First-principles data

When C54 TiGe2 in Fddd is calculated with DFT-PBEsol, the average DOS within approximately ±0.4 eV of the Fermi level is 0.371 states/eV per atom.
When Rh-site Ru in Cu2InRh in P4/mmm, No. 123 (1 of 8 replaced) is calculated with DFT-PBEsol, the average DOS within approximately ±0.4 eV of the Fermi level is 0.340 states/eV per atom.
When N4VW3 in Pmm2, No. 25 is calculated with DFT-r2SCAN, the average DOS within approximately ±0.4 eV of the Fermi level is 0.508 states/eV per atom.
When rhombohedral elemental antimony in R-3m, No. 166 is calculated with rMGGAC (remark: doubtful), the average DOS within approximately ±0.4 eV of the Fermi level is 0.122 states/eV per atom.
We ran DFT-PBEsol on AuBiSn in R3, No. 146 and found that its average DOS within approximately ±0.4 eV of the Fermi level is 0.473 states/eV per atom.
When S5Se3Sn2TaTi in Pm, No. 6 is calculated with SOGGA, the average DOS within approximately ±0.4 eV of the Fermi level is 0.287 states/eV per atom.
We ran DFT-r2SCAN on a neutral Mo vacancy (site 3 of 5) in AlMo14W in P4/mmm, No. 123 (supercell of 32 atoms) and found that its average DOS within approximately ±0.4 eV of the Fermi level is 0.679 states/eV per atom.
We ran DFT-r2SCAN on Al-site Ga (site 4 of 4) in Al8CaMg3 in P3m1, No. 156 (1 of 24 replaced) and found that its average DOS within approximately ±0.4 eV of the Fermi level is 0.407 states/eV per atom.